Calculated properties

When ScMg2Rh (Cmcm) is calculated with r2SCAN, the free-carrier plasma frequency is 4.12 eV, the Fermi velocity vF (rms) is 4.79 ×10⁵ m/s, the ρ0λ product is 14.7 ×10⁻¹⁶ Ω m², the ωp,min is 3.86 eV, the highest plasma frequency ωp in any direction is 4.26 eV and the resistivity × MFP along the best axis is 13.6 ×10⁻¹⁶ Ω m².

We ran r2SCAN on orthorhombic FeB2 (#62) and found that its electron effective mass along the b axis is 0.78 m0, its electron mass parallel to the c-axis is 1.5 m0 and its effective mass of electrons along the crystallographic a axis is 2.2 m0.

We ran r2SCAN on triclinic Ag2CuAuF6 (#2) and found that its elastic modulus c44 is 9.6 GPa, its elastic modulus c55 is 26.6 GPa, its elastic modulus c66 is 26.3 GPa, its elastic modulus c14 is -1.9 GPa, its elastic modulus c15 is 23.2 GPa and its elastic modulus c16 is 17.2 GPa.

We ran r2SCAN on Pd6Cu5Ge (Cmmm) and found that its Bader volume averaged over Pd sites is 15.6 Å³, its Bader volume averaged over Cu sites is 11.0 Å³ and its Bader volume averaged over Ge sites is 12.2 Å³.

We ran r2SCAN+rVV10 on Rb3Sc2PaTe6 (C2/m) and found that its mean atomic volume is 35.1 Å³/atom.

When C18H20N2O14S2 (P-1) is calculated with HSE06, the calculated min. direct gap is 2.34 eV and the calculated band gap with SOC is 2.34 eV.

We ran r2SCAN on rhombohedral SrLa3Ni8 (#160) and found that its interband ε2 at 3 eV is 19 and its interband ε2 at 5 eV is 8.5.

We ran r2SCAN on hexagonal Ba5Re3O15(NO3) (#185) and found that its shortest N–O bond length is 1.25 Å, its shortest Re–O bond length is 1.74 Å and its shortest Ba–O bond length is 2.67 Å.

When monoclinic MnSnS4 (#10) is calculated with r2SCAN+rVV10, the hole DOS mass mdh is 2.4 m0, the hole effective density of states (Nv) at room temperature is 9.5e+19 cm⁻³ and the ΔE to next VB (same spin) is 0.15 eV.

We ran r2SCAN on tetragonal ZrMnIr2 (#123) and found that its intensity reflection coefficient at 450 nm is 58 %, its intensity reflection coefficient at 550 nm is 54 %, its intensity reflection coefficient at 633 nm is 52 % and its intensity reflection coefficient at 650 nm is 52 %.

We ran r2SCAN on Yb3Sn5 (Cmcm) and found that its nearest-neighbour Sn–Sn distance is 3.04 Å and its shortest Yb–Sn bond length is 3.07 Å.

When orthorhombic CsInO (#64) is calculated with r2SCAN+rVV10, the optical dielectric constant (real part, 633 nm) is 1.3 and the dielectric loss factor ε″ at 633 nm wavelength is 1.4.

We ran r2SCAN on Ba4LaBi3O12 (Im-3m) and found that its D(EF) is 0.18 per eV per atom.

We ran r2SCAN+rVV10 on rhombohedral Tl3Nd3NpS8 (#166) (remark: 4f levels left out) and found that its formation energy relative to the convex hull is 44 meV atom⁻¹, its calculated density is 5.85 g/cm³, its total magnetic moment without the 4f contribution is 0.00 μB per formula unit and its spin-orbit-corrected formation energy per atom is -1.665 eV atom⁻¹.

When triclinic ZnGaAlTe3Se (#1) is calculated with r2SCAN+rVV10, the electron effective mass m* along a direction tilted 20° from the reciprocal axis b* is 0.37 m0, the conduction-band effective mass at 19° from [11−1] is 0.41 m0 and the conduction-band effective mass at 6° from [101] is 0.58 m0.

We ran r2SCAN+U on rhombohedral SrWF6 (#148) and found that its calculated density is 4.56 g/cm³.